We ran TASK on MgLaPdSi2 (space group I-4m2) and found that its D(E) averaged from about 0.2 eV below to about 0.2 eV above EF is 0.234 states/eV per atom.

When the (10-10) surface of BaTaSe3 (space group P63/mmc) (12.3 Å film) is calculated with DFT-r2SCAN, the D(E) averaged from about 0.2 eV below to about 0.2 eV above EF is 0.282 states/eV per atom.

When AlGa2Mn3(100) surface (space group Cmmm) (5.7 Å thick film) is calculated with DFT-PBEsol, the D(E) averaged from about 0.2 eV below to about 0.2 eV above EF is 0.879 states/eV per atom, the spin polarisation near the Fermi level is -0.55 % and the largest single-site spin moment (m_max) is 3.032 μB.

When CrTi4Ge3(101) surface (space group I4/mcm) (4.4 Å thick film) is calculated with HSE12s, the D(E) averaged from about 0.2 eV below to about 0.2 eV above EF is 0.500 states/eV per atom.

When the (110) surface of Rh5Ni (space group P4/mmm) (7.5 Å film) is calculated with DFT-HSE06, the D(E) averaged from about 0.2 eV below to about 0.2 eV above EF is 1.500 states/eV per atom.

We ran DFT-r2SCAN on a (100) surface slab of AuPtLaSi2 (thickness: approx. 11 Å, indexing: ordered cell) and found that its D(E) averaged from about 0.2 eV below to about 0.2 eV above EF is 0.454 states/eV per atom.

When BiAu(001) surface (space group Fddd) (11.6 Å thick film) is calculated with r2SCAN+SOC, the D(E) averaged from about 0.2 eV below to about 0.2 eV above EF is 0.427 states/eV per atom.

When CrTi2Zr2N5(110) surface (space group I4mm) (8.7 Å thick film) is calculated with DFT-r2SCAN (remark: not the ground state), the D(E) averaged from about 0.2 eV below to about 0.2 eV above EF is 0.310 states/eV per atom, the spin polarisation near the Fermi level is -17.31 % and the largest single-site spin moment (m_max) is 3.021 μB.

We ran rMS-RPBEl on AlRu3NbTi (space group Amm2) and found that its D(E) averaged from about 0.2 eV below to about 0.2 eV above EF is 0.178 states/eV per atom.

When InCuAg4(110) surface (space group P4/mmm) (8.4 Å thick film) is calculated with DFT-r2SCAN, the D(E) averaged from about 0.2 eV below to about 0.2 eV above EF is 0.367 states/eV per atom.

When the (101) surface of MgLa2N2 (space group I4/mmm) (10.8 Å film) is calculated with DFT-r2SCAN, the D(E) averaged from about 0.2 eV below to about 0.2 eV above EF is 0.483 states/eV per atom.

When GaZnAg2Sc4(11-20) surface (space group R-3m) (9.5 Å thick film) is calculated with SOGGA, the D(E) averaged from about 0.2 eV below to about 0.2 eV above EF is 1.083 states/eV per atom.